With DFT (LDA), we obtain for Hf2ZrCN2 [I4mm, tetragonal] a near-Fermi-level density of states (DOS, window half-width ≈ 0.4 eV) of 0.250 states/eV per atom.

Calculations on the Al_Cu defect in SnCuO2 [P4mm, tetragonal] (1/8 substitution) with PBE+D3(BJ) yield a near-Fermi-level density of states (DOS, window half-width ≈ 0.4 eV) of 0.285 states/eV per atom.

Calculations on inverse Heusler Mn2CoSi [F-43m, cubic] with LAK (remark: doubtful: the average over energy may be far from the value at the Fermi level itself, and can even change the other way) yield a spin polarisation near the Fermi level of -46.40 %.

Calculations on CuPt-type In0.5Al0.5P(11-20) surface (4.0 Å thick) with PBE0@PBE yield an E_vac − E_VBM of 6.53 eV.